Calculated properties

Formula & Case & Theory & Result \\
\hline
hexagonal gallium(III) nitride & defect pair of Fe at the Ga position and Mg at the Ga position, charge -1, spin 5/2, about Cs symmetry, nucleus: Ga with 4 N at 1.91 to 1.96 Å, 3.21 Å from the atom with the most spin, mean of 2 alike & HSE06 hybrid DFT & ⁶⁹Ga quadrupolar coupling constant C_Q -11.1 MHz; asymmetry of the EFG tensor 0.05; Voronoi atomic spin population ρ 0.008 electrons; N_s↑ − N_s↓ in the atom's PAW sphere 0.002 electrons; p-orbital spin population in the atom's PAW sphere 0.004 electrons; d-orbital spin population in the atom's PAW sphere 0.003 electrons \\
monoclinic gallia & defect pair of C at the O position and Ca at the Ga position, charge 0, spin 1/2, on the O site with 3 Ga at a mean 1.91 Å and the Ga site with 6 O at a mean 2.00 Å, about C1 symmetry, nucleus: Ga with 5 O at 1.99 to 2.08 Å and 1 C at 2.06 Å, 2.06 Å from the atom with the most spin & HSE06 hybrid DFT & ⁶⁹Ga quadrupolar coupling constant C_Q -27.6 MHz; asymmetry of the EFG tensor 0.61; Voronoi atomic spin population ρ 0.006 electrons; N_s↑ − N_s↓ in the atom's PAW sphere -0.003 electrons; d-orbital spin population in the atom's PAW sphere 0.005 electrons \\